{"formula": "TlCeBr6", "sg": "R-3, rhombohedral", "xc": "HSE06", "computed E_g [eV]": 0.64}